DFT results

alpha-Si3N4 (P31c), interstitial Li
functional: r²SCAN
remark: may be far off, from a poor partition
net atomic charge of Li from Bader analysis, defect charge state +1: 0.91 e